Computed values

Calculations on Sr3PdCu in P21/m with SevenNet-0 (machine-learned potential) yield a formation energy from the elements of -0.3 eV atom⁻¹.